DFT results

When a single Co adatom on one layer of pseudomorphic Ni on Cu(111) is calculated with transition-state theory on RPBE with PBEsol's prefactor (remark: not checked against measurements; the added element's arrangement is assumed; only a scale, as the barrier is under 3 kT), the rate per path of hopping in the easiest direction (250 °C) is 3e+11 s⁻¹ and the rate per path of hopping in the easiest direction (400 °C) is 5.2e+11 s⁻¹. We ran r2SCAN on HSE06 geometries on a pair made of a P atom occupying a Si lattice site and a P atom occupying a Si lattice site in tetragonal HfSiO₄ [I4₁/amd, #141] (charge +1, spin 1/2, about C1 symmetry, nucleus: O with 1 P at 1.61 Å and 2 Hf at 2.23 to 2.28 Å, 1.61 Å from the atom with the most spin) (remark: this charge is never the stable one; in a test radical the isotropic part was over 25% off the all-electron value) and found that its isotropic ¹⁷O hyperfine coupling a is -17.9 MHz and its axial ¹⁷O hyperfine coupling b (A∥ = a + 2b) is -3.74 MHz.